First-principles data

- TiFeCoSi (F-43m): vdW-DF-cx volume 11.4 Å^3/atom
- NaAlS$_{2}$ (R3m): GGA-PBEsol effective mass of electrons 0.45 m_e